Simulation summary

FeGeB2O6 (P-1) / r2SCAN+U (remark: without LO-TO splitting) / highest optical phonon frequency at Γ: 1252 cm^-1